{"formula": "C12H16O2", "sg": "P-1, triclinic", "xc": "r²SCAN+rVV10", "elastic constant (C24) [GPa]": -0.6, "elastic constant (C25) [GPa]": 0.3, "elastic constant (C26) [GPa]": -3.4, "elastic constant (C34) [GPa]": 2.1, "elastic constant (C35) [GPa]": 1.2, "elastic constant (C36) [GPa]": 1.9}
{"formula": "Ti2CrFeIr2Al2", "sg": "P-4m2, tetragonal", "xc": "r²SCAN", "states at the Fermi level per eV per atom of its element (Ti 3d)": 0.21, "states at the Fermi level per eV per atom of its element (Cr 3d)": 0.24, "states at the Fermi level per eV per atom of its element (Fe 3d)": 0.51, "states at the Fermi level per eV per atom of its element (Ir 5d)": 0.12, "states at the Fermi level per eV per atom of its element (Al 3p)": 0.082}
{"formula": "CdIn2Se4", "sg": "I-42m", "xc": "GW (G0W0@r²SCAN)", "theoretical least direct gap [eV]": 1.93, "quasiparticle weight at valence top": 0.76, "quasiparticle weight at conduction bottom": 0.80, "theoretical band gap with spin-orbit coupling [eV]": 1.82, "theoretical least direct gap with spin-orbit coupling [eV]": 1.82, "lab value": "CdIn2Se4 (phase not stated): band gap = 1.55 eV (298 K); CdIn2Se4 (pseudocubic, P-42m): smallest direct gap = 1.72 eV (300 K, optical)"}
{"formula": "BaNb2V2O11", "sg": "R-3m, rhombohedral", "xc": "r²SCAN", "shear modulus [GPa]": 41.9, "Young's modulus [GPa]": 109, "Poisson ratio": 0.30, "density [g/cm³]": 3.96, "hydrostatic bulk modulus [GPa]": 89.5, "universal anisotropy index": 0.50}
{"formula": "NaAgMnTe2", "sg": "P3m1, trigonal", "xc": "r²SCAN+rVV10", "distance to the next valence band of its spin [eV]": 0.01}
{"formula": "NaNpI6", "sg": "R-3", "xc": "r²SCAN+U", "nearest neighbours (Np–I) [Å]": 2.97, "nearest neighbours (Na–I) [Å]": 3.23}
{"formula": "Ag2MnAsSe4", "sg": "I-4, tetragonal", "xc": "HSE", "theoretical band gap [eV]": 0.00}
{"formula": "CoRh3", "sg": "Imm2, orthorhombic", "xc": "r²SCAN", "field gradient Vzz (Co) [×10²¹ V/m²]": -0.99, "field gradient's asymmetry (Co)": 0.56, "quadrupole coupling size (Co) [MHz]": 10.1, "highest NQR line (Co) [MHz]": 2.08}
{"formula": "Mg3ZnN", "sg": "Pm-3m", "xc": "r²SCAN", "shear modulus [GPa]": 55.6, "Young's modulus [GPa]": 135, "Poisson ratio": 0.21, "density [g/cm³]": 3.30, "hydrostatic bulk modulus [GPa]": 78.9, "universal anisotropy index": 0.12}
{"formula": "RbNa2BiCl6", "sg": "R3, rhombohedral", "xc": "r²SCAN+rVV10", "electron effective mass [electron masses]": 1.40}
{"formula": "LaRhIr2B2", "sg": "Cmmm, orthorhombic", "xc": "r²SCAN", "states at Fermi level with spin-orbit coupling [per eV per atom]": 0.37, "cohesive energy with spin-orbit coupling [eV/atom]": 6.42}
{"formula": "Ag2SnSe2", "sg": "R-3m, rhombohedral", "xc": "r²SCAN", "interband ε2 (0.5 eV)": 15, "interband ε2 (0.75 eV)": 7.6, "interband ε2 (1 eV)": 9.5, "interband ε2 (1.25 eV)": 13, "interband ε2 (1.5 eV)": 11, "interband ε2 (2 eV)": 14}
{"formula": "ZrNi9Zn2", "sg": "P4/mmm, tetragonal", "xc": "r²SCAN", "magnetisation [T]": 0.23, "spin polarisation at Fermi level [%]": -66}
{"formula": "La3Ga5NbO14", "sg": "C2, monoclinic", "xc": "r²SCAN shifted to the HSE06 gap", "refractive index at 589 nm (nearly perpendicular to the bc plane)": 1.98, "refractive index at 589 nm (along b)": 1.99, "refractive index at 589 nm (at 3° from c)": 2.42}
{"formula": "YGeBi", "sg": "Cmcm", "xc": "r²SCAN+rVV10", "plasma frequency [eV]": 5.54, "rms Fermi velocity [×10⁵ m/s]": 10.1, "resistivity times mean free path [×10⁻¹⁶ Ω m²]": 18.5, "lowest plasma frequency [eV]": 2.37, "highest plasma frequency [eV]": 6.84, "resistivity times mean free path along best axis [×10⁻¹⁶ Ω m²]": 13.8}
{"formula": "Nb2Pd8Pt", "sg": "C2/m, monoclinic", "xc": "r²SCAN", "nearest neighbours (Nb–Pd) [Å]": 2.73, "nearest neighbours (Pd–Pd) [Å]": 2.74, "nearest neighbours (Pd–Pt) [Å]": 2.74}
{"formula": "Cr2Te2Se", "sg": "R-3m, rhombohedral", "xc": "r²SCAN+rVV10", "distance to the next valence band of its spin [eV]": 0.02}
{"formula": "Sc4Mg3Co", "sg": "P4/mmm, tetragonal", "xc": "r²SCAN", "mean Bader basin volume (Sc) [Å³]": 16.7, "mean Bader basin volume (Mg) [Å³]": 25.1, "mean Bader basin volume (Co) [Å³]": 30.0}
{"formula": "InGa4Al", "sg": "C2/m, monoclinic", "xc": "r²SCAN", "unscreened plasma energy of free electrons [eV]": 7.18, "least unscreened plasma energy over polarisations [eV]": 5.87, "lowest plasmon [eV]": 13.16, "plasmonic quality −ε1/ε2 at 633 nm": 0.95, "sunlight absorbed by an opaque piece [%]": 21, "daylight through a 10 nm film [%]": 13}
{"formula": "NaZn4As3", "sg": "R-3m, rhombohedral", "xc": "r²SCAN", "electron density of states mass [m_e]": 1.4, "effective density of conduction states at 300 K [per cm³]": 3.9e+19, "distance to the next conduction band [eV]": 0.75, "hole mass [m_e]": 0.51, "hole density of states mass [m_e]": 0.99, "effective density of valence states at 300 K [per cm³]": 2.5e+19}
{"formula": "Fr2AgAmCl6", "sg": "Fm-3m, cubic", "xc": "r²SCAN+rVV10", "mean Bader basin volume (Fr) [Å³]": 42.7, "mean Bader basin volume (Ag) [Å³]": 18.5, "mean Bader basin volume (Am) [Å³]": 19.3, "mean Bader basin volume (Cl) [Å³]": 31.7}
{"formula": "Cm2Ta2O7Cl2", "sg": "C2/m, monoclinic", "xc": "r²SCAN", "net moment [μB per formula unit]": 0.00}
{"formula": "Zr6Cu5Al", "sg": "Immm, orthorhombic", "xc": "r²SCAN", "states at the Fermi level per eV per atom of its element (Zr 4d)": 0.96, "states at the Fermi level per eV per atom of its element (Cu 3d)": 0.16, "states at the Fermi level per eV per atom of its element (Al 3p)": 0.54}
{"formula": "TiTeO3F2", "sg": "P21/m, monoclinic", "xc": "HSE", "theoretical least direct gap [eV]": 4.44, "theoretical band gap with spin-orbit coupling [eV]": 4.42, "theoretical least direct gap with spin-orbit coupling [eV]": 4.43}